crystal & symmetry & method & remark & formation energy referenced to the Cm phases of YSc$_2$In$_2$N$_5$ and YSc$_2$Al$_2$N$_5$ [meV per atom] \\
\hline
YSc2AlInN5 & Cm & r2SCAN+D3(BJ) & doubtful: it includes the strain energy of another functional's geometry & 19.84 \\